{"formula": "PdNiSb₂", "sg": "P3̄m1, No. 164", "xc": "r2SCAN+rVV10", "volume [Å³/atom]": 18.6}
{"formula": "CoTa₂Si₂", "sg": "Immm, No. 71", "xc": "PBE", "volume [Å³/atom]": 14.1}
{"formula": "TlNiNb", "sg": "F4̄3m, No. 216", "xc": "r2SCAN+rVV10", "volume [Å³/atom]": 17.8}
{"formula": "Rh6BeAs4", "sg": "P-6m2", "xc": "r2SCAN", "volume [Å³/atom]": 15.1}
{"formula": "ZnP₅S₃", "sg": "P1̄, No. 2", "xc": "r2SCAN+rVV10", "volume [Å³/atom]": 21.7}
{"formula": "ordered Mg₀.₅Zn₀.₅SiO₃", "sg": "C2/c, No. 15", "xc": "r2SCAN", "volume [Å³/atom]": 10.2}
{"formula": "NiCu4Zn", "sg": "Cmmm", "xc": "r2SCAN", "volume [Å³/atom]": 11.5}
{"formula": "TlAsTe₂", "sg": "P2₁, No. 4", "xc": "r2SCAN", "volume [Å³/atom]": 33.6}